Compound  System  Theory  Remark  +1/0 trap level above the Si0.25Ge0.75 valence band edge [eV]
near-interface V_O–F complex for SiO2 on strain-relaxed Si0.25Ge0.75(001)  depth in a-SiO2 = 0.0 Å, relative to interface 1  TASK  one site in one model; one charge is only metastable; its depth differs with its charge; the same calculation in HSE06 missed its lab check  -0.10